At the SCAN+rVV10 level, CuCoS2 [P21/m] shows a heat of formation of -0.5 eV/atom.